Calculated properties

ωB97M-V/SMD//B3LYP-D4 with no outer waters run on aqueous conversion of [Ni(C3H2O4)(OH)(H2O)3]⁻ (octahedral, triplet, ligand bound by 2 carboxyl O) to [Ni(C3H2O4)(OH)(H2O)4]⁻ (octahedral, triplet, ligand bound by 1 carboxyl O), balanced by liquid water; ligand, in any protonation state: malonate (remark: not checked against measurements) finished: ΔG°(25 °C) = 12.7 kJ/mol
r2SCAN-D4/SMD//B3LYP-D4 with no outer waters run on aqueous conversion of [Bi(HO2)2(H2O)4]⁺ (roughly octahedral, singlet, ligand bound by 2 O, protonated at O ×2) to [Bi(HO2)2(H2O)3]⁺ (square pyramidal, singlet, ligand bound by 2 O, protonated at O ×2), balanced by liquid water; ligand, in any protonation state: peroxide (remark: not checked against measurements) finished: ΔG°(25 °C) = 1.2 kJ/mol
r2SCAN-D4/SMD//B3LYP-D4 with no outer waters run on aqueous conversion of [Si(C3H2O4)2(OH)(H2O)]⁻ (octahedral, singlet, ligand bound by 4 carboxyl O) to [Si(C3H2O4)2(OH)]⁻ (trigonal bipyramidal, singlet, ligand bound by 4 carboxyl O), balanced by liquid water; ligand, in any protonation state: malonate (remark: not checked against measurements) finished: ΔG°(25 °C) = -9.2 kJ/mol
r2SCAN-D4/SMD//B3LYP-D4 with no outer waters run on aqueous conversion of [CuF(OH)(H2O)3] (square pyramidal, doublet) to [CuF(OH)(H2O)2] (square planar, doublet), liquid water as the balancing species (remark: not checked against measurements) finished: ΔG°(25 °C) = 0.2 kJ/mol
ωB97M-V/SMD//B3LYP-D4 with no outer waters run on aqueous conversion of [Y(NH3)(H2O)7]³⁺ (square antiprismatic, singlet) to [Y(NH3)(H2O)8]³⁺ (tricapped trigonal prismatic, singlet), liquid water as the balancing species (remark: not checked against measurements) finished: ΔG°(25 °C) = 16.0 kJ/mol
r2SCAN-D4/SMD//B3LYP-D4 with no outer waters run on aqueous conversion of [MoO2(C2H4NO2)(OH)(H2O)] (distorted octahedral, singlet, ligand bound by 1 amine N and 1 carboxyl O) to [MoO2(C2H4NO2)(OH)] (trigonal bipyramidal, singlet, ligand bound by 1 amine N and 1 carboxyl O), balanced by liquid water; ligand, in any protonation state: glycinate (remark: not checked against measurements) finished: ΔG°(25 °C) = 4.0 kJ/mol
PBE0-D3(BJ)/SMD//B3LYP-D4 with no outer waters run on the aqueous conversion of [Cr(HO2)2(OH)(H2O)3] (octahedral, quartet, ligand bound by 2 O, protonated at O ×2) to [Cr(HO2)(O2)(H2O)3] (octahedral, quartet, ligand bound by 3 O, protonated at O), balanced by liquid water; ligand, in any protonation state: peroxide (remark: not checked against measurements) finished: ΔG°(25 °C) = 7.1 kJ/mol
LC-ωPBE-D3(BJ)/SMD//B3LYP-D4 with no outer waters run on aqueous conversion of [TiO(C2H4NO2)(OH)2(H2O)]⁻ (distorted octahedral, singlet, ligand bound by 1 amine N and 1 carboxyl O) to [Ti(C2H4NO2)(OH)4]⁻ (octahedral, singlet, ligand bound by 1 amine N and 1 carboxyl O), balanced by liquid water; ligand, in any protonation state: glycinate (remark: not checked against measurements) finished: ΔG°(25 °C) = 4.6 kJ/mol
PBE0-D3(BJ)/SMD//B3LYP-D4 with no outer waters run on the aqueous conversion of [Mn(NO3)(H2O)5]⁺ (octahedral, sextet, ligand bound by 1 O) to [Mn(NO3)(H2O)4]⁺ (octahedral, sextet, ligand bound by 2 O), balanced by liquid water; ligand, in any protonation state: nitrate (remark: not checked against measurements) finished: ΔG°(25 °C) = -0.5 kJ/mol
PBE0-D3(BJ)/SMD//B3LYP-D4 with no outer waters run on aqueous conversion of [In(NH3)(H2O)5]³⁺ (octahedral, singlet) to [In(NH3)(H2O)6]³⁺ (pentagonal bipyramidal, singlet), liquid water as the balancing species (remark: not checked against measurements) finished: ΔG°(25 °C) = 23.4 kJ/mol
ωB97M-V/SMD//B3LYP-D4 with no outer waters run on aqueous conversion of [Ga(C2H8N2)(OH)(H2O)3]²⁺ (octahedral, singlet, ligand bound by 2 amine N) to [Ga(C2H9N2)(OH)2(H2O)2]²⁺ (trigonal bipyramidal, singlet, ligand bound by 1 amine N, protonated at amine N), balanced by liquid water; ligand, in any protonation state: ethylenediamine (remark: not checked against measurements) finished: ΔG°(25 °C) = 13.8 kJ/mol
r2SCAN-D4/SMD//B3LYP-D4 with no outer waters run on the aqueous conversion of [Bi(H3SiO4)(H2O)7]²⁺ (dodecahedral, singlet, ligand bound by 1 O, protonated at O ×3) to [Bi(H3SiO4)(H2O)5]²⁺ (pentagonal pyramidal, singlet, ligand bound by 1 O, protonated at O ×3), balanced by liquid water; ligand, in any protonation state: silicate (remark: not checked against measurements) finished: ΔG°(25 °C) = -0.9 kJ/mol
ωB97M-V/SMD//B3LYP-D4 with no outer waters run on aqueous conversion of [Hg(OH)(H2O)2]⁺ (distorted T-shaped, singlet) to [Hg(OH)(H2O)]⁺ (linear, singlet), liquid water as the balancing species (remark: not checked against measurements) finished: ΔG°(25 °C) = 2.3 kJ/mol
LC-ωPBE-D3(BJ)/SMD//B3LYP-D4 with no outer waters run on aqueous conversion of [Co(SO4)(H2O)5] (octahedral, quartet, ligand bound by 1 sulfuryl O) to [Co(SO4)(H2O)4] (octahedral, quartet, ligand bound by 2 sulfuryl O), balanced by liquid water; ligand, in any protonation state: sulfate (remark: not checked against measurements) finished: ΔG°(25 °C) = 5.5 kJ/mol
ωB97M-V/SMD//B3LYP-D4 with no outer waters run on aqueous conversion of [BiCl5(H2O)]²⁻ (octahedral, singlet) to [BiCl5]²⁻ (square pyramidal, singlet), liquid water as the balancing species (remark: not checked against measurements) finished: ΔG°(25 °C) = -4.2 kJ/mol
LC-ωPBE-D3(BJ)/SMD//B3LYP-D4 with no outer waters run on the aqueous conversion of [InCl2(OH)(H2O)3] (octahedral, singlet) to [InCl2(OH)(H2O)] (tetrahedral, singlet), balanced by liquid water (remark: not checked against measurements) finished: ΔG°(25 °C) = -3.1 kJ/mol
PBE0-D3(BJ)/SMD//B3LYP-D4 with no outer waters run on the aqueous conversion of [Sc(OH)(H2O)5]²⁺ (octahedral, singlet) to [Sc(OH)(H2O)6]²⁺ (pentagonal bipyramidal, singlet), balanced by liquid water (remark: not checked against measurements) finished: ΔG°(25 °C) = 11.7 kJ/mol
ωB97M-V/SMD//B3LYP-D4 with 12 explicit outer waters and a learned potential's vibrations run on aqueous conversion of [ZnCl3(H2O)]⁻ (tetrahedral, singlet) to [ZnCl3(H2O)2]⁻ (trigonal bipyramidal, singlet), liquid water as the balancing species (remark: not checked against measurements; unsure by about 10 kJ/mol) finished: ΔG°(25 °C) = 17.0 kJ/mol
PBE0-D3(BJ)/SMD//B3LYP-D4 with no outer waters run on the aqueous conversion of [Ce(H3SiO4)(H2O)7]²⁺ (dodecahedral, doublet, ligand bound by 1 O, protonated at O ×3) to [Ce(H3SiO4)(H2O)6]²⁺ (capped trigonal prismatic, doublet, ligand bound by 1 O, protonated at O ×3), balanced by liquid water; ligand, in any protonation state: silicate (remark: not checked against measurements) finished: ΔG°(25 °C) = 2.5 kJ/mol
ωB97M-V/SMD//B3LYP-D4 with no outer waters run on aqueous conversion of [In(C6H4NO2)(H2O)4]²⁺ (octahedral, singlet, ligand bound by 1 carboxyl O and 1 ring N) to [In(C6H4NO2)(H2O)5]²⁺ (capped trigonal prismatic, singlet, ligand bound by 1 carboxyl O and 1 ring N), balanced by liquid water; ligand, in any protonation state: picolinate (remark: not checked against measurements) finished: ΔG°(25 °C) = 9.4 kJ/mol
PBE0-D3(BJ)/SMD//B3LYP-D4 with no outer waters run on the aqueous conversion of [Zr(C3H2O4)(OH)2(H2O)3] (distorted pentagonal bipyramidal, singlet, ligand bound by 2 carboxyl O) to [Zr(C3H2O4)(OH)2(H2O)2] (octahedral, singlet, ligand bound by 2 carboxyl O), balanced by liquid water; ligand, in any protonation state: malonate (remark: not checked against measurements) finished: ΔG°(25 °C) = -13.6 kJ/mol
LC-ωPBE-D3(BJ)/SMD//B3LYP-D4 with no outer waters run on aqueous conversion of [Sr(H2O)9]²⁺ (tricapped trigonal prismatic, singlet) to [Sr(H2O)7]²⁺ (capped trigonal prismatic, singlet), liquid water as the balancing species (remark: not checked against measurements) finished: ΔG°(25 °C) = -8.9 kJ/mol
r2SCAN-D4/SMD//B3LYP-D4 with no outer waters run on the aqueous conversion of [Fe(CN)2(H2O)4] (octahedral, quintet, ligand bound by 2 C) to [Fe(CN)2(H2O)4] (octahedral, singlet, ligand bound by 2 C), ligand, in any protonation state: cyanide (remark: not checked against measurements) finished: ΔG°(25 °C) = 26.1 kJ/mol
ωB97M-V/SMD//B3LYP-D4 with no outer waters run on aqueous conversion of [In(C2H4NO2)(H2O)4]²⁺ (octahedral, singlet, ligand bound by 1 O on N and 1 carbonyl O, protonated at amide N) to [In(C2H4NO2)(H2O)6]²⁺ (dodecahedral, singlet, ligand bound by 1 O on N and 1 carbonyl O, protonated at amide N), balanced by liquid water; ligand, in any protonation state: acetohydroxamate (remark: not checked against measurements) finished: ΔG°(25 °C) = 23.2 kJ/mol